DFT results

Calculations on the (110) surface of GaAu2Zr [Fm-3m, No. 225] (11.6 Å thick) with WC (remark: doubtful: it includes the strain energy of another functional's geometry) yield a surface energy of 1.2 J/m².
Calculations on the (100) surface of Zn4BeS5 [I-4m2, No. 119] (3.7 Å thick) with mBEEF (remark: doubtful: it includes the strain energy of another functional's geometry) yield a surface energy of 0.3 J/m².
Calculations on the (100) surface of MgZrSb [P4/nmm] (10.8 Å film) with HSE12+SOC (remark: doubtful: it includes the strain energy of another functional's geometry) yield a surface energy of 1.2 J/m².
Calculations on the (100) surface of AuSc3O6 [P-1, No. 2] (12.7 Å thick) with LDA (remark: doubtful: it includes the strain energy of another functional's geometry) yield a surface energy of 1.6 J/m².
With HSE03, we obtain for the (110) surface of Ca2In2Bi3 [C2/m] (8.7 Å film) (remark: doubtful: it includes the strain energy of another functional's geometry) a surface energy of 0.4 J/m².
Calculations on the (101) surface of TaNb9 [P4/mmm] (6.4 Å film) with r2SCAN yield a surface energy of 2.6 J/m².
Calculations on the (110) surface of In2K3Br5 [I4/mmm, No. 139] (6.5 Å thick) with PBEsol yield a surface energy of 0.1 J/m².
Calculations on the (110) surface of FeCo2Pt [P4mm] (5.6 Å film) with HSE06 (remark: doubtful: it includes the strain energy of another functional's geometry) yield a surface energy of 1.9 J/m².